Formula & Space group & Case & Method & Remark & Calculated band gap Eg [eV] \\
\hline
monoclinic Sn2Ge2STe2Se & Pm, monoclinic & - & HSE & - & 0.8 \\
trigonal Ga8TeSe7 & P3m1, trigonal & under uniaxial strain of +1.5% in the [11-20] direction, other dimensions fixed & rVV10 & doubtful: the gap is so narrow that the bands may be crossed or inverted & 0.1 \\
SnPtSe4 & Imma & - & HSE & - & 1.0 \\
rhombohedral Ba4MgS5 & R-3m, rhombohedral & lattice parameters set to Ba4MgSe5 values & LDA & - & 2.1 \\